crystal; space group; case; functional; remark; result
monoclinic Pt6PdNi8; No. 12; neutral antisite Ni on the Pt sublattice (Ni_Pt) (site 1 of 2), 30 atoms per supercell; DFT-PBEsol; -; "DOS near E_F (about ±0.4 eV) 1.482 states/eV per atom; degree of spin polarisation around E_F -45.91 %; total spin moment per cell 16.11 Bohr magnetons; largest atomic spin magnetic moment 0.807 Bohr magnetons"
(001) monoclinic Zr2Nb2C3 surface; No. 12; film thickness 10.7 Å; MS-PBEl; doubtful: it includes the strain energy of another functional's geometry; surface energy σ 2.23 J m⁻²
orthorhombic ordered TaNiGe0.5Si0.5; No. 26; -; SevenNet-0 (machine-learned potential); -; wavenumber of the lowest-lying optical phonon at the Brillouin zone centre (negative if imaginary) 70.38 cm-1
(100) orthorhombic Ni2InSn2 surface; No. 59; film thickness 8.8 Å; MACE-MPA-0 (machine-learned potential); -; surface energy σ 0.58 J m⁻²
orthorhombic Zr3Ni4SiGe3; No. 44; -; DFT-r2SCAN; -; average distance from Si to its 6 nearest neighbors 2.580 Å
monoclinic ordered CdS0.125Se0.125Te0.75; No. 8; neutral antisite Cd on the Te sublattice (Cd_Te) (site 6 of 6), pure-element reservoirs, 32-atom supercell; DFT (LDA); doubtful: it includes the strain energy of another functional's geometry; E_form 2.83 eV
(10-11) rhombohedral Ta2Mo5 surface; No. 166; film thickness 7.6 Å; EAM (force field); -; surface energy σ 2.78 J m⁻²
(010) TiNiSi-type MnCoGe surface; -; film thickness 7.4 Å; DFT-HSE06; doubtful: it includes the strain energy of another functional's geometry; surface energy σ 1.17 J m⁻²
Co2PdAl3; P4/mmm; (110) surface, 7.9 Å film; HSE12s; doubtful: the cells may be in different spin or electronic states, so their differences needn't come from the stated change; net spin moment 0.57 Bohr magnetons per atom
hexagonal LuAl3C3; No. 194; neutral missing Al atom (v_Al) (3-fold site), 56 atoms per supercell; SCAN+rVV10; doubtful: the moment doesn't fit the electron count, so bands are partly filled on this k-mesh; "total spin moment per cell 1.97 Bohr magnetons; largest atomic spin magnetic moment 0.312 Bohr magnetons"
monoclinic PdCo2AuIn6; No. 6; -; PBEsol+DMFT; -; "largest local d moment surviving at long times in the paramagnet 0.314 Bohr magnetons; largest instantaneous d-shell magnetic moment 1.439 Bohr magnetons; m*/m_band 1.446"
Cs4Au2Cu2TeSe2S; P1; -; DFT (LDA); -; calculated electronic band gap 1.49 eV